{"formula": "clean Rh(111)", "case": "surface Rh atom (bonded to H and 9 Rh; level with the adsorbate-free surface's top heavy atom; one of 2 alike) beside reacted B2H6 (split into B2H5 (on Rh) and H (on Rh)), surface coverage 1.01 nm⁻²", "xc": "r2SCAN+rVV10", "remark": "other products may be lower", "internuclear distance of the rhodium-hydrogen bond [Å]": 1.84, "shortest Rh-Rh bond distance [Å]": 2.63, "upper end of the Rh–Rh bond-length range [Å]": 2.74}